First-principles data

1. clean Co(0001) single-crystal surface, ordered monolayer of the sulfonic acid C18H38O3S (R-SO3H → RSO3* + ½ H2, R = octadecyl), 3.17 molecules/nm², 1 per cell: rev-vdW-DF2 (remark: this kind of calculation missed its lab check) monolayer thickness (from the uncoated surface's top atom to the molecules', not counting H) 15.9 Å
2. clean Au(111) single-crystal surface, ordered monolayer of the thiol C11H25NS (R-SH → RS* + ½ H2, R = 11-aminoundecyl), 4.58 molecules/nm², 1 per cell: rev-vdW-DF2 (remark: this kind of calculation missed its lab check; without the metal adatoms that real thiolates bind; without the herringbone reconstruction) monolayer thickness (from the uncoated surface's top atom to the molecules', not counting H) 14.1 Å